Pb3TiSn2O9 [P3m1], neutral Sn vacancy (site 1 of 2), 30-atom cell by HSE06 hybrid DFT (remark: doubtful: the moment doesn't fit the electron count, so bands are partly filled on this k-mesh) → calculated largest energy gap near the Fermi level 1.584 eV, calculated energy separation between the highest filled and lowest empty states 0.000 eV, net spin magnetization integrated over the cell 2.5 μB, largest on-site spin moment 0.743 μB
zinc blende aluminium arsenide, Bi_As defect, sublattice concentration 1/27 by WC → calculated largest energy gap near the Fermi level 1.188 eV, calculated energy separation between the highest filled and lowest empty states 1.188 eV [measured: undoped AlAs (cubic, F-43m): band gap 2.16 eV (indirect)]